Calculations on the (11-20) surface of alpha-LiAlO2 [R-3m] (12.7 Å film) with DFT-PBE yield a surface energy of 1.96 J/m². With DFT-PBE, we obtain for the (010) surface of Zr4CN [Cmmm] (15.3 Å film) (remark: doubtful: it includes the strain energy of another functional's geometry) a surface energy of 1.86 J/m². Calculations on the (100) surface of CaCO [I4mm] (7.2 Å film) with PBE+D3 (remark: doubtful: it includes the strain energy of another functional's geometry) yield a surface energy of 0.61 J/m². With DFT-PBEsol, we obtain for orthorhombic TaNb (010) [No. 65] (18.6 Å film) a surface energy of 2.44 J/m². Calculations on the (11-20) surface of Ga5P3As2 [R3m] (5.9 Å film) with PET-MAD-S 1.6 (machine-learned potential) yield a surface energy of 0.83 J/m². Calculations on 2H-CuInO2 (11-20) (6.6 Å film) with r2SCAN+D3(BJ) (remark: doubtful: it includes the strain energy of another functional's geometry) yield a surface energy of 1.20 J/m². Calculations on the (11-20) surface of In2Al3Sb5 [R3m] (4.5 Å film) with DFT (LDA) (remark: doubtful: it includes the strain energy of another functional's geometry) yield a surface energy of 0.52 J/m². Calculations on hexagonal TiMoN2 (11-20) [No. 187] (7.1 Å film) with PET-OMAD-S (machine-learned potential) yield a surface energy of 2.80 J/m². Calculations on orthorhombic PtNiGe2 (100) [No. 31] (3.6 Å film) with PET-MAD-S 1.6 (machine-learned potential) yield a surface energy of 0.98 J/m². Calculations on monoclinic PtNiGeSi (010) [No. 11] (3.5 Å film) with DFT-r2SCAN yield a surface energy of 1.14 J/m². With MACE-MPA-0 (machine-learned potential), we obtain for tetragonal YCuCoP2 (100) [No. 119] (5.8 Å film) a surface energy of 1.40 J/m². With PET-OMAD-S (machine-learned potential), we obtain for rhombohedral MgZnO2 (11-20) [No. 160] (8.2 Å film) a surface energy of 1.24 J/m². Calculations on tetragonal Ni2B (100) [No. 140] (4.9 Å film) with DFT (LDA) yield a surface energy of 3.29 J/m². Calculations on tetragonal BaCuCoAs2 (100) [No. 119] (4.1 Å film) with DFT-PBE yield a surface energy of 0.58 J/m². Calculations on hexagonal ZrWC2 (11-20) [No. 187] (4.6 Å film) with DFT-PBEsol yield a surface energy of 2.76 J/m². With DFT (LDA), we obtain for wurtzite BP (10-10) (11.0 Å film) (remark: doubtful: it includes the strain energy of another functional's geometry) a surface energy of 1.76 J/m². With DFT-PBEsol, we obtain for the (110) surface of Heusler TiCo2Sn [Fm-3m] (4.2 Å film) a surface energy of 1.74 J/m². With DFT-PBE, we obtain for tetragonal GeSiO4 (110) [No. 109] (8.6 Å film) (remark: doubtful: it includes the strain energy of another functional's geometry) a surface energy of 0.79 J/m². Calculations on cubic InGa (110) [No. 221] (10.0 Å film) with LDA (VWN) (remark: doubtful: it includes the strain energy of another functional's geometry) yield a surface energy of 0.49 J/m². Calculations on monoclinic ScAlO3 (100) [No. 12] (12.5 Å film) with SevenNet-0 (machine-learned potential) yield a surface energy of 0.53 J/m². With DFT-PBE, we obtain for rhombohedral GaAl (10-10) [No. 166] (10.1 Å film) a surface energy of 0.57 J/m². With DFT-PBE, we obtain for hexagonal NbSiC2 (10-10) [No. 186] (8.2 Å film) (remark: doubtful: it includes the strain energy of another functional's geometry) a surface energy of 1.56 J/m². With DFT-PBE, we obtain for orthorhombic NbW (010) [No. 67] (6.8 Å film) (remark: doubtful: it includes the strain energy of another functional's geometry) a surface energy of 2.80 J/m². With EAM (force field), we obtain for orthorhombic Fe3Co (010) [No. 65] (4.0 Å film) a surface energy of 1.61 J/m². Calculations on hexagonal ReRu3 (0001) [No. 194] (4.3 Å film) with DFT-r2SCAN (remark: doubtful: it includes the strain energy of another functional's geometry) yield a surface energy of 2.73 J/m². Calculations on the (0001) surface of Re3Ni [P63/mmc] (4.4 Å film) with optB88-vdW (remark: doubtful: it includes the strain energy of another functional's geometry) yield a surface energy of 3.14 J/m². Calculations on Cs2SnI6 double perovskite (111) (20.9 Å film) with PET-OMat-S (machine-learned potential) yield a surface energy of 0.03 J/m². With DFT-PBEsol, we obtain for orthorhombic NiSi (100) [No. 62] (5.1 Å film) a surface energy of 2.39 J/m². With PET-OMat-S (machine-learned potential), we obtain for the (110) surface of Cs2MoTlF6 [Fm-3m] (6.8 Å film) a surface energy of 0.15 J/m². Calculations on B3 BeTe (110) (17.8 Å film) with revPBE yield a surface energy of 0.41 J/m². Calculations on tetragonal AgO4I (100) [No. 121] (7.8 Å film) with DFT-PBEsol yield a surface energy of 0.13 J/m². Calculations on bcc Ta (001) (14.8 Å film) with DFT-r2SCAN (remark: doubtful: it includes the strain energy of another functional's geometry) yield a surface energy of 2.64 J/m². In experiments on Ta (bcc, Im-3m), the mean surface energy is 2.8 J/m².